Computed values

Task: estimate the DFT (PBEsol) result for HfZr$_2$WO$_8$ in P$\bar{4}$m2.
Answer: formation energy per atom -3.0 eV/atom

Task: estimate the DFT (PBEsol) result for TaVH in Cm.
Answer: formation energy per atom -0.2 eV/atom

Q: What does PET-OMAD-S (machine-learned potential) give for ZrMoP$_2$ in P$\bar{6}$m2?
A: The formation energy per atom is -1.0 eV/atom.

Q: What does PET-OMAD-S+D3(BJ) (machine-learned potential) give for BiSbSeTe2 in P2/m?
A: The formation energy per atom is -0.2 eV/atom.

Task: estimate the DFT (PBEsol) result for ZrRuN2 in R-3m.
Answer: formation energy per atom -0.9 eV/atom

Q: What does SevenNet-0 (machine-learned potential) give for Sr$_2$ZrTiO$_6$ in Fm$\bar{3}$m?
A: The formation energy per atom is -3.2 eV/atom.

Q: What does PBEsol+D3(BJ) give for Mg$_2$Zn$_2$SiGeO$_8$ in Imm2 (remark: doubtful: it includes the strain energy of another functional's geometry)?
A: The formation energy per atom is -2.2 eV/atom.

Q: What does revPBE give for AlFe$_3$Co$_2$Ni$_2$ in I4mm (remark: doubtful: it includes the strain energy of another functional's geometry)?
A: The formation energy per atom is -0.2 eV/atom.